First-principles data

- a-InGaO (In:Ga = 1:5), Ga atom (bonded to 4 O at 1.81 to 1.87 Å), defect-free quenched configuration #8: r2SCAN with semicore states (remark: such values missed their lab check; a learned potential made the glass) C_Q (e²qQ/h) of ⁷¹Ga 17.3 MHz
- amorphous In-Ga oxide (In:Ga = 1:1), Ga atom (with a share of the trapped electrons; neighbours O at 1.82, 1.99, 2.01 and 2.09 Å; nearest metal Ga at 2.40 Å; 2.59 Å from the defect) at interstitial H (charge -1; as a hydroxyl; nearest metals Ga at 2.6 Å, In at 2.6 Å, In at 2.6 Å, Ga at 3.1 Å and In at 3.2 Å): LAK on r2SCAN geometries (remark: such values missed their lab check; a learned potential made the glass; it may ionize in a larger cell; metals trap two of the electrons, and in HSE06 such forms are almost never as stable as charge +1; includes a lasting rearrangement of the glass) C_Q (e²qQ/h) of ⁷¹Ga -24.5 MHz, electric-field-gradient (EFG) asymmetry η 0.32
- amorphous multicomponent oxide with In, Ga and Zn cations in a mole ratio of 1:2:1, Ga atom (bonded to 4 O; to 5 O without the defect; 3.73 Å from the defect) at interstitial H (charge -1; as a hydroxyl; nearest metals Zn at 2.5 Å, Ga at 2.5 Å, Ga at 2.6 Å, Zn at 2.9 Å and Ga at 3.1 Å): LAK on r2SCAN geometries (remark: such values missed their lab check; a learned potential made the glass; it may ionize in a larger cell; metals trap two of the electrons, and in HSE06 such forms are almost never as stable as charge +1; includes a lasting rearrangement of the glass) C_Q (e²qQ/h) of ⁷¹Ga -17.2 MHz
- amorphous Ga-Zn oxide (Ga:Zn = 1:2), Ga atom (bonded to 4 O at 1.82 to 1.85 Å), defect-free, quenched sample 6: r2SCAN with semicore states (remark: such values missed their lab check; a learned potential made the glass; the sign means little, as η is near 1) C_Q (e²qQ/h) of ⁷¹Ga 11.8 MHz